Calculated properties

Within r²SCAN, Zr diffusing by the vacancy mechanism in AlRh in Pm-3m, cubic (on the Rh sublattice, in a pair with one Rh vacancy) (remark: this method missed its lab check; may not be converged with the cell's size; an upper bound) is found to have an activation energy of diffusion at a fixed vacancy concentration of 3.52 eV.
Co diffusing by the vacancy mechanism in IrSi in Pnma, orthorhombic (replacing silicon, paired with a silicon vacancy, b the shortest and c the longest axis) was studied in RPBE on r²SCAN geometries (remark: the same calculation in r2SCAN missed its lab check; an upper bound), where its activation energy of diffusion at a fixed vacancy concentration equals 0.36 eV.
Within r²SCAN, Cr migration by the vacancy mechanism in RuTi in Pm-3m (on Ti's site, paired with a vacancy of Ti) (remark: this method missed its lab check; an upper bound) is found to have an activation energy of diffusion at a fixed vacancy concentration of 2.60 eV.
Within optB86b-vdW on r²SCAN geometries, Mn diffusing by the vacancy mechanism in VN in P-6m2, hexagonal (substituting for V, as a complex with a vacant V site) (remark: the same calculation in r2SCAN missed its lab check) is found to have an activation energy of diffusion at a fixed vacancy concentration of 2.42 eV.
Hf diffusing by the vacancy mechanism in Ta2C in P-3m1, trigonal (on the Ta sublattice, in a pair with one Ta vacancy) was studied in PBEsol on r²SCAN geometries (remark: the same calculation in r2SCAN missed its lab check), where its activation energy of diffusion at a fixed vacancy concentration equals 3.21 eV.
Within PBEsol on r²SCAN geometries, Hf migration by the vacancy mechanism in RuSi in Pm-3m (on Ru's site, paired with a vacancy of Ru) (remark: the same calculation in r2SCAN missed its lab check; may not be converged with the cell's size; an upper bound) is found to have an activation energy of diffusion at a fixed vacancy concentration of 3.28 eV.